Calculated properties

When an O atom (bonded to 1 In and 3 Zn; 3.37 Å from the defect) at interstitial H (charge -1; as H on metal; nearest metals Zn at 1.7 Å, In at 1.8 Å, Ga at 2.5 Å, Zn at 3.3 Å and Zn at 3.3 Å) in a-InGaZnO4 cooled at a rate of 270 × 10¹² K/s is calculated with r2SCAN (remark: not checked against measurements; a learned potential made the glass; usually not the lowest form at this charge; without the cell's charged background, about 0.2 eV higher per unit of positive charge; with the core hole its sign may differ), the initial-state O 1s core-level shift (CLS) from the mean O binding energy in the defect-free film is 0.00 eV and the initial-state oxygen 1s core-electron binding energy minus that of the same atom without the defect is 0.05 eV.
We ran r2SCAN+rVV10 on the reaction CF3C2H4SH → C3H4F3S* + H* (by S-H scission) on amorphous Al2O3 with 7.2 OH/nm² (1.11 nm² cell) (remark: one patch of a glass that a learned potential made; the slab has a lower form) and found that its Bader charge of the reacting O atom at the transition state is -1.59 e, its Bader charge of the reacting Al atom at the transition state is 2.57 e, its Bader charge of the reacting S atom at the transition state is -0.60 e and its Bader charge of the reacting H atom at the transition state is 0.45 e.
When Si dangling bond back-bonded to two Si and one O near the Al2O3/Si(001) interface (0.6 Å into the Si from interface 2, the lower (001) face of Si against Al2O3, total charge +1, reaction: Si-H + H on an anion → bare Si + H2) is calculated with r2SCAN + harmonic transition-state theory (remark: one path at one site in one model; only H's modes are counted; no tunnelling; the same calculation in HSE06 missed its lab check), the ratio of reverse rate constants for H and D, kr(H)/kr(D), at 125 °C is 1.4 and the ratio of reverse rate constants for H and D, kr(H)/kr(D), at 400 °C is 1.7.
We ran LAK on r2SCAN geometries on In2O3:W (Ia-3, [W] = 9.5×10²⁰ cm⁻³, 3.12% of In sites) (periodic array of neutral dopants, site beside 6 O, at the undoped r2SCAN lattice, site symmetry 2, no spin-orbit coupling) (remark: not checked against measurements; another form is close in energy, and other methods may prefer it) and found that its mean energy of the second-lowest majority-spin W d level in the conduction band (above the valence band edge) is 4.32 eV, its bottom of the second-lowest majority-spin W d level in the conduction band (above the valence band edge) is 4.11 eV, its top of the second-lowest majority-spin W d level in the conduction band (above the valence band edge) is 4.51 eV, its filling of the second-lowest majority-spin W d level in the conduction band is 0.0 % and its share on W of the second-lowest majority-spin W d level in the conduction band is 53 %.
When the reaction SiH3Cl(g) → SiH3* + Cl* (dissociative adsorption) at two neighbouring atoms of a step's edge (bare Si and bare Si) on otherwise H-terminated Si(001)-(2×1) with nonrebonded SB steps (4.73 nm² cell) is calculated with r2SCAN+rVV10, the d(Si–Si) at the TS (bond formed) is 3.13 Å, the TS distance between the Cl and Si atoms that become bonded is 2.28 Å, the TS bond length of the Si–Cl bond that is cleaved is 2.26 Å and the lower limit of the transition-state imaginary frequency is 191 1/cm.
When fragmentation of a free Ag(OH) molecule into Ag⁺ + OH⁻ by inelastic electron scattering is calculated with r2SCAN-D4//ωB97X-D3(BJ) (remark: not checked against measurements), the 0 K thermochemical limit for the reaction is 8.49 eV.
We ran r2SCAN+rVV10 on polar orthorhombic (Pca21) HfO2 with Fe on 18.8% of the cation sites and compensating vacancies on 4.69% of the O sites (stress-free, one quasi-random Hf26Fe6O61 cell) and found that its Born effective charge Z* of Fe (average) is 3.68 e, its Born effective charge Z* of Hf (average) is 5.19 e and its Born effective charge Z* of O (average) is -2.58 e.
We ran ωB97M-V//ωB97X-D3(BJ) on the gas-phase dissociative ionization e⁻ + Ir(acac)(CO) → Ir(CO) + acac⁺ (rearranged) + 2 e⁻ (acac: acetylacetonato) (remark: not checked against measurements) and found that its 0 K thermochemical limit for the reaction is 11.79 eV.
When the reaction Ru(tmm)(CO)3 → C7H5O3Ru* + H* (by C-H scission; Ru(tmm)(CO)3 = tricarbonyl(trimethylenemethane)ruthenium) at a full inhibitor layer of butanethiol (bound by BuSH → C4H9S* + ½ H2; 5.9 per nm²), less one molecule per cell, on bare Mo(110) (1.54 nm² cell) is calculated with r2SCAN+rVV10 (remark: not checked against measurements; an unconfirmed saddle), the transition-state energy relative to the separated reactants is 0.54 eV, the surface reaction barrier starting from the adsorbed state is 0.88 eV and the ΔE‡ shift of the TS level by the inhibitor (inhibited − uninhibited, best site on each) is 5.72 eV.
We ran HISS on interstitial H in amorphous In-Ga-Zn-O with an In:Ga:Zn atomic ratio of 5:1:3 (mean over sites) (remark: a learned potential made the glass; not checked against measurements; some of its traps are shallow in r2SCAN, and may ionise in a larger cell) and found that its total energy of the O–H configuration with two electrons trapped nearby minus that of the hydride, both at charge -1 is -0.33 eV.
We ran r2SCAN with HSE06 band edges on the Li(Zr) defect in tetragonal ZrO2 and found that its ZPL position for electron capture by a center of charge +2 is 4.14 eV, its dFC (electron capture, initial charge state +2) is 3.93 eV, its average phonon energy ⟨ħω⟩ for electron trapping at a defect of charge +2 is 38 meV, its lower-bound estimate of the Huang–Rhys parameter S for electron trapping in charge state +2 is 103.5 and its classical electron capture barrier for charge state +2 is 0.00 eV.
When the gas-phase reaction Ir(iPr-fmd)3 → Ir(iPr-fmd)2 + iPr-fmd (iPr-fmd: N,N'-diisopropylformamidinato) is calculated with PBE0-D3(BJ), the shortest Ir-N distance to the leaving group in the reactant geometry is 2.076 Å, the largest Ir-N separation between the centre and the leaving ligand in the reactant is 2.094 Å, the summed Wiberg-Mayer bond order to the departing ligand is 0.92, the q_Bader(LG), reactant (LG = leaving group) is -0.44 e and the non-ZPE-corrected dissociation energy to fragments in their unrelaxed geometries is 524 kJ mol⁻¹.
We ran ωB97M-V//ωB97X-D3(BJ) on gaseous ZrFCl (name: chlorofluorozirconium) (remark: not a one-electron transition, so may not be a spectrum's first strong band) and found that its energy of the relaxed cation relative to the cation at the neutral geometry is -0.16 eV.
When the reaction SiH4* + I* → SiH3* + HI* on Si-terminated ZrSi2(021) (axes c < a < b) is calculated with harmonic transition-state theory on RPBE//rev-vdW-DF2, the 200 °C forward rate constant per site at unit coverages, log10(k/s⁻¹) is -5.3, the 300 °C forward rate constant per site at unit coverages, log10(k/s⁻¹) is -2.4, the 400 °C forward rate constant per site at unit coverages, log10(k/s⁻¹) is -0.3 and the log10 of the backward rate constant in site⁻¹ s⁻¹ at 300 °C and unit coverages is 3.1.
We ran B2GP-PLYP-D3(BJ)//ωB97X-D3(BJ) on the gas-phase dissociative electron attachment e⁻ + Al(NEt2)3 → Al(NEt2)2 + NEt2⁻ (remark: not checked against measurements) and found that its 0 K thermochemical limit for the reaction is 3.30 eV.
We ran ωB97X-D3(BJ) on gaseous SeO2Cl2⁺ (doublet, cation of: dichlorodioxoselenium) and found that its Se partial atomic charge (Hirshfeld) is 0.73 e, its minimum Hirshfeld atomic charge q(O) is -0.17 e, its most positive oxygen Hirshfeld atomic charge is 0.03 e, its charge on each chlorine atom by Hirshfeld partitioning is 0.21 e, its Se Hirshfeld spin population is 0.02 and its lowest spin population on an individual oxygen atom from Hirshfeld analysis is 0.09.